According to DFT-PBEsol, FePtNi2 in Pmma (+2.4% uniaxial strain along [100]) has a net magnetic moment of 1.2 μB per atom.

According to DFT-PBE, tetragonal Hf$_{3}$NbO$_{8}$ in I$\bar{4}$2m (-0.5% uniaxial strain parallel to [001]) has an energy relative to the unstrained cell of 0.305 meV/atom and a uniaxial stress, positive in tension of -1.293 GPa.

At the LAK level, Ga3PAs2 in P63mc (-0.8% biaxial strain in the (10-10) plane) shows a hole mass (harmonic mean over directions) of 0.226 m_e.

At the revPBE level, tetragonal ScNbO$_{4}$ in P$\bar{4}$m2 shows a hole mass (harmonic mean over directions) of 1.335 m_e.